{"formula": "rock-salt MgO with 1 Al for Mg and 1 N for O in 16 formula units", "case": "lowest arrangement found, stress-free, space group I4mm, pseudocubic axes a ≤ b ≤ c", "xc": "r2SCAN+rVV10", "remark": "not checked against measurements", "a [Å]": 4.180, "length of lattice vector b [Å]": 4.184, "c-axis lattice constant [Å]": 4.184, "volume per formula unit [Å3]": 18.30}